First-principles data

Si-for-C substitution in the near-interface region of the SiO2/4H-SiC(11-20) stack, 4-fold Si-coordinated site in 4H-SiC, 3.8 Å away from interface 1 by TASK (remark: one site in one model; one charge is only metastable; the same calculation in HSE06 missed its lab check) -> (+2/+1) charge transition level above the VBM of 4H-SiC -0.33 eV
interstitial C atom close to the interface between Al2O3 and 4H-SiC(0001), 4.0 Å past interface 2 into amorphous Al2O3 on the 4H-SiC(000-1) C face, bonds to 1 Al and 2 O when charged +2, to 5 Al when charged -4 by DFT (r2SCAN) (remark: one site in one model; includes a wider rearrangement of the stack; not converged with the cell's size; the same calculation in HSE06 missed its lab check) -> (+2/0) charge transition level above the VBM of 4H-SiC 0.35 eV